| crystal | system | method | remark | quadrupole coupling C_Q of ¹¹⁵In [MHz] |
|---|---|---|---|---|
| low-density a-InGaZnO4 (ρ = 5.24 g/cm³) | In atom (bonded to 5 O; 3.32 Å from the defect) at interstitial H (charge -1; as H on metal; nearest metals In at 1.8 Å, Zn at 2.7 Å, Zn at 2.7 Å, Ga at 2.9 Å and Ga at 3.3 Å) | HSE06 on r2SCAN geometries | such values missed their lab check, which had only other elements; a learned potential made the glass; usually not the lowest form at this charge | -201 |